Computed values

Task: estimate the DFT (r2SCAN) result for Si diffusion in bulk hcp Ru (remark: this method missed its lab check).
Answer: substitutional silicon energy relative to the most stable silicon state there 0.00 eV and energy of substitutional Si paired with an Ru-site vacancy, relative to the lowest-energy Si state there 2.53 eV

Task: estimate the hybrid DFT (HSE06) result for interstitial Ni in monoclinic HfO2 (P21/c) (in its lowest form at each charge) (remark: not checked against measurements).
Answer: defect relaxation volume for q = 0 4.7 Å^3, slope of the defect formation energy versus biaxial strain in the (001) plane (tensile positive) for charge state 0 -117 meV/% and formation energy change per unit tensile strain under [100] uniaxial stress, defect charge 0 -13 meV/%

Task: estimate the LAK on r2SCAN geometries result for an In atom (bonded to 6 O; to 5 O without the defect; 2.62 Å from the defect) at an O vacancy holding two H (charge 0; as two H on metals; the missing O was bonded to 2 In and 2 Ga; nearest metals In at 1.9 Å, Ga at 2.1 Å, In at 2.1 Å, Ga at 2.9 Å and Ga at 3.4 Å) in a-InGaO (In:Ga = 2:1) (remark: such values missed their lab check, which had only other elements; a learned potential made the glass; includes a lasting rearrangement of the glass).
Answer: quadrupole coupling constant C_Q of ¹¹⁵In 164 MHz

Q: What does LC-ωPBE-D3(BJ)/SMD//B3LYP-D4 give for the Hf–N bond-breaking step in wet etching of surface-oxidized hafnium nitride by aqueous HF with H₃O⁺ (Hf(OH)₃-NH₂ cluster) (with 3 extra waters treated explicitly, 1 mol L⁻¹ preassembled etchant, metal first coordinates the incoming group) (remark: this method missed its lab check; the metal has fewer neighbors than in many solids, so may react far more easily than its film; the metal may hold too few waters; ωB97M-V's barriers on metals are below measured ones)?
A: The activation free energy at 25 °C (largest rise from the reactants or any earlier minimum) is 45.0 kJ/mol and the base-10 logarithm of the per-bond Eyring rate in s⁻¹ at 25 °C and a pre-associated etchant concentration of 1 mol L⁻¹ is 4.9.

Task: estimate the DFT (r2SCAN) result for Ti on La's site in hexagonal La2O3 (P-3m1) (net spin 0 μB at charge -1 and 1 μB at charge -2) (remark: the spin is unsure; a lower electronic state was found; from an extrapolated curve; such barriers missed their lab check, and real ones can be far lower).
Answer: classical electron trapping barrier from configuration-coordinate potential energy curves, defect charge -1 before capture 0.15 eV and nonradiative electron capture barrier in the Marcus approximation, charge state -1 before capture 0.15 eV

Task: estimate the DFT-PBEsol result for a 5-atom W cluster on α-cristobalite SiO2(101) with 2.4 OSiMe3 and 2.4 OH per nm² (lowest form found, unreacted with the surface) (remark: the same calculation in r2SCAN+rVV10 missed its lab check; may include a change of the surface itself; an atom lies within the surface; rests on an intact structure that is metastable against reacting with the surface; a lower structure may have been missed).
Answer: −E_form per atom of the adsorbed cluster, relative to isolated adatoms (positive = stable) 4.90 eV, detachment energy of one atom to an isolated adatom 6.84 eV, energy per atom above the bulk-metal reference 3.88 eV and average binding energy per atom of the supported cluster, free-atom reference (positive = bound) 5.26 eV

Q: What does PBEsol on HSE06 geometries give for a complex of a C interstitial and a vanadium-for-Si substitution in 4H-SiC (P6₃mc) (4H polytype, charge +1, spin 1, on the quasi-cubic site of Si, about C3v symmetry, nucleus: V with 5 C at 1.75 to 2.24 Å and 3 Si at 2.58 Å, part of the defect and with the most spin) (remark: transition-metal guests' couplings missed their lab check; the ground state is unsure; the orbital term is left out, and may be large)?
A: The dipolar ⁵¹V hyperfine coupling T (A∥ = a_iso + 2T) is 4.32 MHz.

Q: What does r2SCAN+rVV10 on rescaled r2SCAN geometries give for the N–vacancy complex in Re (P6₃/mmc) (exposed to N₂ gas at 1 bar, equilibrium vacancy population, compound formation suppressed) (remark: not checked against measurements)?
A: The log10 of the nitrogen solubility (atoms per host atom) at 100 °C is -36.9, the log10 of the nitrogen solubility (atoms per host atom) at 400 °C is -22.1 and the log10 of the nitrogen solubility (atoms per host atom) at 800 °C is -15.2.

Q: What does transition-state theory with Eckart tunneling on PBE0-D3(BJ)//ωB97X-D3(BJ) give for the gas-phase abstraction Al(CH3CH(CH3)O)(CH3)2 + CF3 → Al(CH3CH(CH2)O)(CH3)2 + CHF3?
A: The log10 rate constant (cm3 molecule-1 s-1, 100 °C, high-P limit) is -17.7, the log10 rate constant (cm3 molecule-1 s-1, 200 °C, high-P limit) is -17.2, the log10 rate constant (cm3 molecule-1 s-1, 300 °C, high-P limit) is -16.9 and the log10 rate constant (cm3 molecule-1 s-1, 400 °C, high-P limit) is -16.6.

Q: What does RPBE-D3//r2SCAN+rVV10 give for amorphous Al₂O₃ with 7.2 F per nm², with adsorbed MoCl₅ (coverage 0.90 per nm², reacted: split into MoCl4 (on Al and O) and Cl (on Al), 1 Mo-Cl bond opened) (remark: not checked against measurements; one small patch, and a learned potential made the glass; the surface is metastable, as it has a lower form; other products may be lower)?
A: The E_ads for reactive adsorption from the gas phase (negative if exothermic) is -1.75 eV.

Q: What does r2SCAN+rVV10 give for one He atom in amorphous In2O3 (at one cell's bottleneck, in a ring of 3 In and 3 O atoms, centred 1.84 Å from the nearest atom of the undisturbed glass, closest contact He to O 1.99 Å, at the transition state) (remark: a learned potential made the glass; bonds of the glass change)?
A: The highest harmonic eigenfrequency of the guest with the glass immobilised is 810 cm⁻¹ and the 2nd largest harmonic wavenumber of the guest species with the host immobilized is 780 cm⁻¹.

Q: What does DD-r2SCAN + one-dimensional multiphonon theory with HSE06 coupling give for an Ag-for-Ga substitution in GaP (M_tot = 1 μ_B at q = -1, M_tot = 0 μ_B at q = -2) (remark: from an extrapolated curve; other routes probably dominate; such values missed their lab check badly, and real capture can be far faster)?
A: The direct multiphonon hole capture cross-section at 300 K, charge state -2 is 1.8e-24 cm².